MgCaS2 (R-3m) by PBEsol+D3 => formation energy per atom -2.03 eV atom⁻¹